DFT results

binary-encounter-Bethe (BEB) theory on Hartree-Fock orbitals with an ωB97M-V threshold predicts that gaseous ZnEt(NMe2) (name: (dimethylamido)(ethyl)zinc) (remark: not checked against measurements) has a total electron-impact ionization cross section at 50 eV of 15.5 Å², a total electron-impact ionization cross section at 70 eV of 16.5 Å², a total electron-impact ionization cross section at 100 eV of 16.2 Å², a total electron-impact ionization cross section at 200 eV of 13.2 Å², a total electron-impact ionization cross section at 500 eV of 8.04 Å² and a total electron-impact ionization cross section at 1000 eV of 4.99 Å². rev-vdW-DF2 gives SiH2N(CH3)2 on (010)-oriented NiSi with a mixed Ni/Si terminating layer (crystal axes chosen so that b < a < c) a net Bader charge on the adsorbate of -0.22 e, a work function change on adsorption (one adsorbate per 1.16 nm²) of -0.84 eV and a highest harmonic wavenumber of the adsorbate of 3009 cm-1. LAK on r2SCAN geometries gives an O atom (neighbours Ga at 1.83 Å (which has 4 O), Zn at 1.95 Å (4 O), Zn at 2.03 Å (5 O), In at 2.19 Å (5 O); 3.55 Å from the defect) at interstitial H (charge -1; as H on metal; nearest metals Zn at 1.7 Å, In at 1.9 Å, In at 2.9 Å, Zn at 3.1 Å and In at 3.5 Å) in amorphous In-Ga-Zn oxide (In:Ga:Zn = 5:1:3) (remark: such values missed their lab check; a learned potential made the glass; usually not the lowest form at this charge; includes a lasting rearrangement of the glass) a quadrupole coupling C_Q of ¹⁷O of 2.24 MHz and a field-gradient asymmetry η of 0.79. optB88-vdW//rev-vdW-DF2 gives an adlayer of NH on Mo/Si-terminated tetragonal MoSi2(110) (1.25 nm² cell) (remark: not checked against measurements) a mean formation energy per adsorbate (0.8 per nm², against NH3(g) and H2(g)) of -0.93 eV, a mean formation energy per adsorbate (2.4 per nm², against NH3(g) and H2(g)) of -0.82 eV, a mean formation energy per adsorbate (5.6 per nm², against NH3(g) and H2(g)) of -0.50 eV and a mean formation energy per adsorbate (8.0 per nm², against NH3(g) and H2(g)) of -0.36 eV. optB88-vdW//rev-vdW-DF2 predicts that adsorbed layer of F atoms on Si-terminated Mo5Si3(110) (periodic surface cell of 1.01 square nanometres) (remark: not checked against measurements; the surface itself rearranges; at best metastable in rev-vdW-DF2; may be far too high, as forms that rebuild the surface were set aside) has a mean formation energy per adsorbate (17.9 per nm², against F2(g)) of -3.50 eV. optB88-vdW on rev-vdW-DF2 geometries gives an ordered monolayer of the thiol C11H25NS (R-SH → RS* + H*, R = 11-aminoundecyl, H* on a surface anion) on unfunctionalized Cu2O(111) (Γ = 4.84 molecules nm⁻², 3/cell) (remark: this kind of calculation missed its lab check; such changes were mostly too negative; a non-stoichiometric surface may be more stable; the molecules pull a cation off the surface, and may etch it) a change in work function on coating (the step in the vacuum level, with no band bending) of -1.59 eV. r2SCAN+rVV10 gives N2O adsorbed at the bare (100) facet of MgO (non-dissociative adsorption, θ = 0.71 nm⁻²) a deformation energy of the surface of 0.01 eV, a deformation energy of the adsorbate of 0.00 eV, an interaction energy of the deformed adsorbate and surface of -0.34 eV, a nonlocal dispersion term of the adsorption energy of -0.14 eV, a zero-point energy change on adsorption of 0.02 eV and a highest harmonic wavenumber of the adsorbate of 2345 cm-1. r2SCAN molecular dynamics predicts that the silicon recoil atom in hexagonal silicon carbide (P63mc, hexagonal) (polytype 4H, site: one of the inequivalent positions, coordination: 4 C, cell: 192 atoms at 0 K, recoil: ≈3° off a bond axis and away from that neighbor, angle to closest bond direction: 69°, angle to c: 69°, impact parameter: 1.6 Å to C lying 3.2 Å ahead) (remark: not checked against measurements; from the kinematics of one head-on collision with a free atom) has a minimum H ion energy to give the threshold recoil (for any lasting damage) of 177 eV, a minimum He ion energy to give the threshold recoil (for any lasting damage) of 54.3 eV, a minimum B ion energy to give the threshold recoil (for any lasting damage) of 29.5 eV, a minimum F ion energy to give the threshold recoil (for any lasting damage) of 24.6 eV, a minimum Ar ion energy to give the threshold recoil (for any lasting damage) of 24.4 eV and a minimum As ion energy to give the threshold recoil (for any lasting damage) of 29.9 eV. transition-state theory on ωB97M-V//PBE0-D3(BJ) with Lindemann falloff gives the gas-phase reaction AlH2(acac) → AlH(CH3C(O)CHC(CH2)O) + H2 (acac: acetylacetonate) (remark: this method missed its lab check on main-group rates) a log10 of the rate constant in s⁻¹ (300 °C, in 100 Pa of N2) of -5.6. harmonic transition-state theory on r2SCAN+rVV10//rev-vdW-DF2 gives the reaction SiI2* → SiI* + I* on Si-terminated TaSi2(10-12) (remark: the same calculation in rev-vdW-DF2 missed its lab check on barriers) a log10 of the forward rate constant in s⁻¹ (200 °C) of 12.4, a log10 of the forward rate constant in s⁻¹ (300 °C) of 12.5, a log10 of the forward rate constant in s⁻¹ (400 °C) of 12.5 and a log10 of the reaction probability per collision from the gas (300 °C) of 0.0. r2SCAN gives the C54 TiSi2(001) homojunction with 6.8 O at./nm² at the interface (bottom → top, 0° between close-packed rows, axes a < b < c) (remark: this method missed its lab check; an idealized interface; the parted faces rebuild; a lower structure may exist) a work of separation (at the weakest cut) of 1.53 J/m². LAK predicts that hexagonal Ta5Ge3B (P63/mcm, hexagonal) (structure optimized with r2SCAN) has a mean Fermi velocity of 4.76 ×10⁵ m/s. B2GP-PLYP-D3(BJ)//ωB97X-D3(BJ) gives the gas-phase dissociation Hthd → (CH3)3CCCHC(O)C(CH3)3 + OH (parent molecule: 2,2,6,6-tetramethyl-3,5-heptanedione (enol)) (remark: not checked against measurements) a bond dissociation energy at 0 K of 5.11 eV. a mean-field microkinetic model on optB88-vdW//rev-vdW-DF2 (worse than guessing on published processes) gives thermal ALD of Al3Ti on Al-terminated Al3Ti(110) from Ti(N(CH3)2)2Cl2, then Al(N(CH3)2)3, then H2 (doses: 10 Pa for 2 s then 100 Pa for 10 s then 100 Pa for 10 s, with 5 s purges) (remark: this model missed its lab check; growth from the precursor alone may be false; the model has no sink for the precursor's carbon, so any that stays limits growth; saturation is unsure, as dense layers rebuild the surface; no growth of Al3Ti, with solid C favoured; that may be false, as this functional puts deposition too far uphill) a net Al growth per cycle (300 °C) of 0.00 atoms/nm² and a net Ti growth per cycle (300 °C) of 0.00 atoms/nm². r2SCAN predicts that an O atom (bonded to 1 In and 3 Zn; 3.31 Å from the defect) at an O vacancy (charge 0; the missing O was bonded to 2 In, 1 Ga and 1 Zn; nearest metals In at 1.4 Å, Ga at 1.6 Å, In at 2.5 Å, Zn at 2.6 Å and Ga at 3.7 Å) in amorphous indium gallium zinc oxide with an atomic ratio of In:Ga:Zn = 1:3:2 (remark: not checked against measurements; a learned potential made the glass; with the core hole its sign may differ) has an initial-state O 1s binding-energy shift (relative to its element's mean in the defect-free film) of -0.41 eV and an initial-state O 1s binding-energy shift (relative to the same atom without the defect) of 0.09 eV. PBEsol predicts that CsCl-type MgTl (structure optimized with r2SCAN) has a ballistic conductance per area (across the (001) plane) of 0.787 ×10¹⁵ S/m², a ballistic conductance per area (across the (110) plane) of 0.867 ×10¹⁵ S/m² and a ballistic conductance per area (across the (111) plane) of 0.909 ×10¹⁵ S/m². r2SCAN on HSE06 geometries predicts that interstitial Ta in beta-Si3N4 (P63/m) (charge +2, spin 3/2, about S6 symmetry, nucleus: Si with 4 N at 1.72 to 1.74 Å, 4.55 Å from the atom with the most spin, mean of 6 alike) has a net spin on the atom (in its Voronoi cell) of 0.003 electrons. RPBE//rev-vdW-DF2 gives atomic N adsorbed on Mo(110) precovered with 16.9 Si per nm² (1.12 nm² cell) (remark: the same calculation in rev-vdW-DF2 missed its lab check on clean surfaces) a formation energy (against NH3(g) and H2(g)) of 0.41 eV and a change in adsorption energy from the clean surface (positive if weaker) of 0.99 eV. RPBE//rev-vdW-DF2 gives the reaction Ni(tmeda)Cl2* + SiH3* → Ni(tmeda)Cl* + SiH3Cl* on Si-terminated NiSi2(111) (tmeda: tetramethylethylenediamine) (remark: the path may rise further; only an estimate, as no saddle converged; further bonds break past the saddle) an activation barrier from the separately adsorbed reactants of 0.87 eV. transition-state theory with Eckart tunneling on ωB97M-V//ωB97X-D3(BJ) predicts that the gas-phase protolysis IrCp(CO)2 + CH3OH → Ir(CH3O)(CO)2 + CpH (remark: this method missed its lab check on rates) has a log10 of the rate constant in cm³ molecule⁻¹ s⁻¹ (100 °C, high-pressure limit) of -31.7, a log10 of the rate constant in cm³ molecule⁻¹ s⁻¹ (200 °C, high-pressure limit) of -26.8, a log10 of the rate constant in cm³ molecule⁻¹ s⁻¹ (300 °C, high-pressure limit) of -24.1 and a log10 of the rate constant in cm³ molecule⁻¹ s⁻¹ (400 °C, high-pressure limit) of -22.6. ωB97M-V//r2SCAN+rVV10 predicts that the etch step CH3F(g) → CH3 (on 1 O) + F (on 1 Al) (CH3F breaking its C-F bond) on clean (0001) facet of α-Al2O3 (in-plane supercell area: 1.37 nm2) (remark: not checked against measurements) has an activation barrier (from the adsorbed state) of 1.37 eV, a transition-state energy (relative to the separated reactants) of 0.33 eV and a reverse barrier of 2.22 eV. ωB97M-V/SMD//B3LYP-D4 gives the second transition state in the aqueous cleavage of the Si-N bond of Si(NH2)3-NH2 (a cluster model of silicon nitride) by HF2⁻ with NH4⁺ (3 further explicit waters, etchant at 1 mol/L, its parts already together, associative path; at this point: H transfer) a Si-N Wiberg bond order (bond to the leaving group) of 0.60, an intrinsic atomic orbital charge on the central Si of 1.78 e and an intrinsic atomic orbital charge on the leaving N of -0.89 e. scalar-relativistic ωB97M-V gives the isolated neutral Sc–Zr diatomic system (lowest-energy state found, with respect to the isolated atoms) (remark: not checked against measurements) an interaction energy (2 Å apart) of -0.204 eV and an interaction energy (2.2 Å apart) of -0.642 eV. rev-vdW-DF2//r2SCAN+rVV10 predicts that the reaction O-H* + InMe3 → O-InMe2* + CH4 (InMe3 = trimethylindium) at a full inhibitor layer of (dimethylamino)trimethylsilane (bound by SiMe3(NMe2) + H* → SiC3H9* + C2H7N; 2.8 per nm²) on amorphous SiO2 with 4.1 OH per nm² (1.45 nm² cell) (remark: not checked against measurements; one patch of a glass that a learned potential made; the slab has a lower form) has a transition-state energy (relative to the separated reactants) of 0.89 eV, an activation barrier (from the adsorbed state) of 1.32 eV, a shift of the transition-state energy by the inhibitor (inhibited less uninhibited surface, each at its best site) of 1.39 eV, a reaction energy (from the separated reactants to the adsorbed products) of -0.47 eV and a reaction energy (from the separated reactants to the separated products) of -0.85 eV. optB88-vdW//rev-vdW-DF2 predicts that ring-closed C(CHC)CCHCHCH adsorbed on the aluminum-terminated (100) face of RuAl (remark: the same calculation in rev-vdW-DF2 missed its lab check) has a formation energy (against CH4(g) and H2(g)) of 8.68 eV. r2SCAN predicts that an O atom (bonded to 2 In and 1 Zn; 3.30 Å from the defect) at an O vacancy holding one H (charge -1; as H on metal; the missing O was bonded to 1 In, 1 Ga and 2 Zn; nearest metals Zn at 1.9 Å, Ga at 1.9 Å, Zn at 2.4 Å, In at 3.2 Å and Ga at 3.4 Å) in amorphous indium gallium zinc oxide with an atomic ratio of In:Ga:Zn = 3:1:2 (remark: not checked against measurements; a learned potential made the glass; it may ionize in a larger cell; metals trap two of the electrons, and in HSE06 such forms are almost never as stable as charge +1; without the cell's charged background, about 0.2 eV higher per unit of positive charge; with the core hole its sign may differ) has an initial-state O 1s binding-energy shift (relative to its element's mean in the defect-free film) of -0.59 eV and an initial-state O 1s binding-energy shift (relative to the same atom without the defect) of 0.12 eV. HSE06-D3(BJ)//r2SCAN+rVV10 predicts that the reaction O-H* + MoCl5 → O-MoCl4* + HCl at a full inhibitor layer of bis(dimethylamino)dimethylsilane (bound by SiMe2(NMe2)2 + H* → SiC4H12N* + C2H7N; 1.7 per nm²) on amorphous HfO2 with 6.7 OH per nm² (1.19 nm² cell) (remark: not checked against measurements; includes a rearrangement of the surface; one patch of a glass that a learned potential made) has a reaction energy (from the separated reactants to the separated products) of -0.36 eV. rev-vdW-DF2 gives *CH3NH → *CH2NH + *H over W(110) (remark: not checked against measurements) a reaction energy (each species adsorbed separately) of -0.68 eV. scalar-relativistic Hartree-Fock gives an isolated pair of neutral Sn and W atoms (lowest electronic state found, head-on collision, by centre-of-mass energy) (remark: not checked against measurements; lacks spin-orbit coupling, which matters here) a distance of closest approach (at 1 eV) of 2.302 Å, a distance of closest approach (at 3 eV) of 2.112 Å, a distance of closest approach (at 10 eV) of 1.840 Å, a distance of closest approach (at 30 eV) of 1.568 Å and a distance of closest approach (at 100 eV) of 1.259 Å. PW6B95-D3(BJ)//ωB97X-D3(BJ) predicts that the gas-phase reaction MoCl5 + Si(OH)(CH3)(OSiH3)2 → Mo(OSi(CH3)(OSiH3)2)Cl4 + HCl (second reactant: a molecular model of a silanol beside a methyl; surface modeled: a low-k organosilicate) (remark: not checked against measurements) has a reaction enthalpy at 298 K of -59.0 kJ/mol. PW6B95-D3(BJ)//ωB97X-D3(BJ) predicts that the gas-phase reaction Al(CH3)3 + Si(OCH3)(OSiH3)3 → Al(OSi(OSiH3)3)(CH3)2 + C2H6 (second reactant: a molecular model of a methoxy group; surface modeled: silica) (remark: not checked against measurements) has an activation enthalpy at 298 K (from separated reactants, singlet path) of 149.4 kJ/mol. PBEsol predicts that hexagonal GeNb3S6 (P63/mcm, hexagonal) (structure optimized with r2SCAN) has a product ρλ of resistivity and mean free path (constant mean free path, along a) of 24.1 ×10⁻¹⁶ Ω m², a product ρλ of resistivity and mean free path (constant mean free path, along c) of 261 ×10⁻¹⁶ Ω m² and a product ρλ of resistivity and mean free path (constant mean free path, from the conductivity's mean over directions) of 34.6 ×10⁻¹⁶ Ω m².